Computed values

r2SCAN run on HfZrO₄ (P2₁, No. 4), Ptᵢ, ordered alloy (remark: the spin is unsure; a lower state may be missing) finished: unpaired electrons (charge +4) = 0.0, unpaired electrons (charge +2) = 0.0, unpaired electrons (charge 0) = 0.0, unpaired electrons (charge -4) = 0.0